First-principles data

Formula, Space group, Functional, Result
MgRuGe, I4mm, hybrid DFT (HSE06), calculated VBM–CBM gap 0.00 eV
C38H32Cl4Si2, P-1, r²SCAN+rVV10, calculated smallest direct gap 3.45 eV
CaNiO8Pd3, R-3m, r²SCAN+U, magnetic moment per atom 0.00 μB per atom
ZnInGa2, P4/mmm, DFT (r2SCAN), 400–700 nm absorption cross section per volume of a sphere in water in the small-particle limit 2.4 μm²/μm³; 700–1350 nm absorption cross section per volume of a sphere in water in the small-particle limit 0.78 μm²/μm³
Pd8Zn2Zr, C2/m, DFT (r2SCAN), Zr 4d PDOS at E_F (states/eV/Zr atom) 0.85; Pd 4d PDOS at E_F (states/eV/Pd atom) 0.33; Zn 3d PDOS at E_F (states/eV/Zn atom) 0.010
KBiCdBr6, P-31c, r²SCAN+rVV10, mean energy of the filled cadmium 4d states measured from the valence band edge -6.99 eV; Br 4p orbital occupancy per atom 5.5; mean energy of the filled bromine 4p states measured from the valence band edge -1.26 eV
Se2Te2Y3, C2/m, r²SCAN+rVV10, real relative permittivity (n² − k²) at 633 nm 5.9; absorptive part ε_2 of the complex permittivity for 633 nm light 0.94
AuOSeY, P21, r²SCAN shifted to the HSE06 gap, long-wavelength refractive index 2.44; electronic contribution to the dielectric constant 5.93; refractive index at 589 nm 2.61; birefringence in the long-wavelength limit 0.011; birefringence Δn at 589 nm 0.072; constringence 9.7
AlSc2Sn2, Immm, DFT (r2SCAN), plasma frequency ω_p 4.27 eV; root-mean-square Fermi velocity 5.68 ×10⁵ m/s; resistivity–mean free path product (ρλ) 16.1 ×10⁻¹⁶ Ω m²; minimum unscreened plasma frequency 2.83 eV; largest principal plasma frequency 5.29 eV; figure of merit ρλ along the optimal transport axis 12.0 ×10⁻¹⁶ Ω m²
KMnP, P4/nmm, DFT (r2SCAN), K 3p orbital occupancy per atom 6.0; mean energy of the filled potassium 3p states measured from the valence band edge -15.02 eV; Mn 3d orbital occupancy per atom 5.5; mean energy of the filled manganese 3d states measured from the valence band edge -2.87 eV; P 3p orbital occupancy per atom 4.6; mean energy of the filled phosphorus 3p states measured from the valence band edge -2.49 eV
C12H24MgO2, P-1, r²SCAN+rVV10, elastic modulus c24 0.0 GPa; elastic modulus c25 2.6 GPa; elastic modulus c26 0.4 GPa; elastic modulus c34 -1.4 GPa; elastic modulus c35 -1.6 GPa; elastic modulus c36 -2.6 GPa
Rb2Ag2SrBr6, C2/m, r²SCAN+rVV10, average electron effective mass 0.41 m0
C10H14O, Cmc21, r²SCAN+rVV10, average electron effective mass 3.80 m0
TlNiAlF6, P312, r²SCAN+U, magnetization 0.17 T
Ba3FeRu2O9, P63/mmc, r²SCAN+U, magnetic moment per atom 0.00 μB per atom
CsLiAc2S4, Cmcm, r²SCAN+rVV10 shifted to the HSE06 gap, refractive index for 589 nm light polarised parallel to the a-axis 2.23; b-axis refractive index at 589 nm 2.19; refractive index n_c at 589 nm 2.21